Computed values

According to DFT-PBEsol, tetragonal Cs$_2$PbGeI$_2$Br$_4$ (No. 139) has a volume of 39.0 Å³/atom.
At the vdW-DF level, cubic ZnMn$_2$Se$_4$ (No. 227) (remark: doubtful: it includes the strain energy of another functional's geometry) shows a formation energy of -0.45 eV/atom.
At the vdW-DF2 level, a 2D form of orthorhombic Ti$_4$N$_4$Cl$_3$Br (No. 42) (1L nanosheet) (remark: doubtful) shows an electron affinity of 6.14 eV.
At the DFT-r2SCAN level, cubic Y$_4$CaCdSe$_8$ (No. 216) shows a volume of 29.8 Å³/atom.
At the DFT-PBE level, a (11-20) film of ScAlN2 (about 9 Å thick ({110} on the underlying cubic axes), with In for the outermost Al) shows a mean distance to the nearest neighbour of 2.094 Å, a height between the outermost atoms of 7.911 Å and a distance from a replaced site to the nearest atom of the rest of the film of 2.200 Å.
According to PBE0@PBE, tetragonal LiSbO$_2$ (No. 99) (remark: doubtful: the step to a band edge, which was taken from another method's bands, may not hold here) has a computed smallest direct gap of 2.727 eV.
At the DFT-r2SCAN level, the (100) surface plane of C11b Hf$_2$Cu (slab thickness = 4.7 Å) (remark: doubtful: it includes the strain energy of another functional's geometry) shows a surface energy of 2.23 J/m2.
According to DFT (LDA), a sheet of Nb4FeSe8 (C2/m) (1 layer) (remark: doubtful: it includes the strain energy of another functional's geometry) has a formation energy of -0.85 eV/atom.
At the DFT-PBEsol level, a carbon-on-boron substitution in orthorhombic ruthenium diboride (substituted fraction x = 1/16) shows a density of states within about 0.4 eV of the Fermi level of 0.290 states/eV per atom.
According to DFT (LDA), the (11-20) surface of PdNiAl3 (P3m1) (6.1 Å film) has a surface energy of 1.75 J/m2.
At the DFT-HSE06 level, SbSeI (Pnma) shows a computed widest gap near the Fermi level of 1.918 eV and a computed gap between filled and empty levels of 1.918 eV. Experiment gives it an optical gap of 1.63 eV (optical absorption).
At the DFT-PBE level, the (0001) surface plane of trigonal CaMg$_2$Sb$_2$ (No. 164) (slab thickness = 7.5 Å) shows an electron affinity of 2.21 eV.
At the DFT-PBEsol level, a bismuth-on-magnesium substitution (next to 2 P and 2 Se) in tetragonal Mg$_4$P$_2$Se (No. 123) (substituted fraction x = 1/16) shows a density of states within about 0.4 eV of the Fermi level of 0.336 states/eV per atom.
At the SevenNet-0 (machine-learned potential) level, KNaSbNbO6 (F-43m) (remark: doubtful: the cell and its end members may not have kept one structure) shows an energy of mixing from K2SbNbO6 and Na2SbNbO6 in the Fm-3m structure of 3.202 meV/atom.
At the DFT-PBEsol level, NaAg2Al3O6 (C2/m) shows a volume of 10.2 Å³/atom.
According to r²SCAN+rVV10, a 2D form of monoclinic Ge$_2$BiSb$_3$Te$_8$ (No. 8) (1L nanosheet) (remark: doubtful) has an electron affinity of 4.12 eV.
At the DFT-PBE level, the (010) surface plane of baddeleyite (zirconium dioxide) (slab thickness = 7.8 Å) shows an ionization potential of 3.68 eV.
According to WC, the (11-20) surface of InGaAlP3 (P3m1) (5.9 Å film) (remark: doubtful: it includes the strain energy of another functional's geometry) has a surface energy of 0.88 J/m2.
According to DFT-HSE06, cubic MgCdIn$_4$S$_8$ (No. 216) has a computed widest gap near the Fermi level of 2.563 eV and a computed gap between filled and empty levels of 2.563 eV.
At the HSE06@PBE level, a 2D form of chloromagnesite (magnesium chloride) (2L) shows an electron affinity of 1.90 eV.
According to MS2, the (010) surface plane of monoclinic Ga$_3$AlP$_2$As$_2$ (No. 8) (slab thickness = 6.0 Å) has an electron affinity of 4.93 eV.
According to DFT-PBE, the (11-20) surface plane of rhombohedral KGdOSe (No. 160) (slab thickness = 7.7 Å) has a computed band gap of 1.93 eV.
According to PW91, the (100) surface plane of orthorhombic Ni$_3$Fe (No. 59) (slab thickness = 8.0 Å) has a density of states within about 0.2 eV of the Fermi level of 1.039 states/eV per atom, a spin polarisation near the Fermi level of -64.81 % and a largest spin moment on one atom of 2.887 μB.
According to r²SCAN+rVV10, the (001) surface of Ti2Ag (I4/mmm) (17.9 Å film) (remark: doubtful: it includes the strain energy of another functional's geometry) has a surface energy of 3.16 J/m2.